Calculated properties

Task: estimate the r²SCAN+rVV10 result for Mo(CO)6 adsorbed on amorphous HfO$_2$ with a surface F density of 6.7 nm⁻² (1.19 nm² cell) (remark: not checked against measurements; includes a rearrangement of the surface; one patch of a glass that a learned potential made; the slab has a lower form).
Answer: molecular adsorption energy (negative if bound) -0.97 eV

Task: estimate the HSE06-D3(BJ)//r²SCAN+rVV10 result for the reaction O-H* + Ru(tmm)(CO)3 → O-Ru(CO)3(tmm·H)* (Ru(tmm)(CO)3 = tricarbonyl(trimethylenemethane)ruthenium) at a full inhibitor layer of (dimethylamino)trimethylsilane (bound by SiMe3(NMe2) + H* → SiC3H9* + C2H7N; 2.5 per nm²) on low-cristobalite SiO$_2$(101) carrying 4.9 single (non-geminal) silanols per nm² (1.63 nm² cell) (remark: not checked against measurements; from a constrained structure, not a true saddle).
Answer: transition-state energy (relative to the separated reactants) 1.86 eV, activation barrier (from the adsorbed state) 2.38 eV and shift of the transition-state energy by the inhibitor (inhibited less uninhibited surface, each at its best site) 1.30 eV

Task: estimate the transition-state theory on rev-vdW-DF2//r²SCAN+rVV10 result for the reaction Mn(iPr-amd)2 → Mn(iPr-amd)* + iPr-amd* (Mn(iPr-amd)2 = bis(N,N'-diisopropylacetamidinato)manganese) at a full inhibitor layer of aniline (bound by aniline → C6H6N* + ½ H2; 4.5 per nm²), less one molecule per cell, on clean TiN(100) surface (1.78 nm² cell, gas at 10 Pa) (remark: not checked against measurements; a surface atom is drawn up, over an unknown barrier; from a constrained structure, not a true saddle; the top may be a constrained point on the way into the layer; with estimated vibrations).
Answer: log10 of the rate constant of the reaction from the adsorbed state in s⁻¹ (250 °C) -36.2

Q: What does r²SCAN+rVV10 give for the reaction [C4H9S]* + TiBr4 → Br* + [C4H9S]TiBr3 at a full inhibitor layer of butanethiol (bound by BuSH → C4H9S* + ½ H2; 6.1 per nm²), less one molecule per cell, on pristine Cu(111) (1.48 nm² cell) (remark: not checked against measurements)?
A: The reaction energy (from the separated reactants to the separated products) is 0.98 eV.

Q: What does transition-state theory on r²SCAN+rVV10 give for the reaction [C2H3O2]* + Ru(cymene)(chd) → [C2H3O2]Ru(cymene)* + chd (Ru(cymene)(chd) = (1,3-cyclohexadiene)(p-cymene)ruthenium) at a full inhibitor layer of acetic acid (bound by AcOH → C2H3O2* + ½ H2; 7.6 per nm²), less one molecule per cell, on pristine Ru(0001) (1.57 nm² cell, gas at 10 Pa) (remark: not checked against measurements; a spectator ligand has slipped on or left its metal; an unconfirmed saddle; with estimated vibrations)?
A: The log10 of the net rate per site in s⁻¹, ignoring competing reactions (150 °C) is -27.4, the log10 of the net rate per site in s⁻¹, ignoring competing reactions (250 °C) is -22.1 and the log10 of the net rate per site in s⁻¹, ignoring competing reactions (350 °C) is -18.8.

Q: What does transition-state theory on rev-vdW-DF2//r²SCAN+rVV10 give for tetrakis(dimethylamido)hafnium adsorbed on a full inhibitor layer of CF3C2H4SH (bound by CF3C2H4SH → C3H4SF3* + ½ H2; 6.1 per nm²) on pristine W(110) (1.48 nm² cell, gas at 10 Pa) (remark: not checked against measurements; with estimated vibrations)?
A: The log10 of the equilibrium fractional coverage by the intact molecule, ignoring reactions (250 °C) is -11.2.